Calculated properties

According to r2SCAN+rVV10, melt-quenched amorphous As0.08Te0.36Se0.56 has an E_form of 0.067 eV/atom.